Computed values

[r²SCAN+rVV10] bare AlN(10-10) following hydrogen adsorption, 13.0 × 10¹⁴ cm⁻² H added, 0.93 nm² cell (remark: from a provisional projection): mean ICOHP per H–Al bond, added H with 1 Al neighbours = -5.65 eV, ICOBI bond index of the H–Al bonds, averaged over added H with Al coordination number 1 = 0.83
[r²SCAN+rVV10] clean Al(100) surface after uptake of 18.9 H atoms/nm², 1.27 nm² cell (remark: from a provisional projection): mean ICOHP per H–Al bond, added H with 2 Al neighbours = -3.18 eV, ICOBI bond index of the H–Al bonds, averaged over added H with Al coordination number 2 = 0.39